Simulation summary

CaHfTeO<sub>6</sub> [Pna2<sub>1</sub>, no. 33], (010) surface plane | r2SCAN meta-GGA | valence band maximum below the vacuum level 6.84 eV
tin sulfide SnS<sub>2</sub> [Fd-3m, no. 227], (111) surface plane | r²SCAN+rVV10 | valence band maximum below the vacuum level 6.01 eV [measured: SnS2 (P-3m1): ionisation energy = 6.54 eV]
barium strontium titanium oxide Ba<sub>2</sub>SrTi<sub>2</sub>O<sub>7</sub> [I4/mmm, no. 139], (001) surface plane | r²SCAN+rVV10 | valence band maximum below the vacuum level 3.41 eV
GaAl2GeSiAs3 [R3m], (11-20) surface | r2SCAN meta-GGA | valence band maximum below the vacuum level 4.88 eV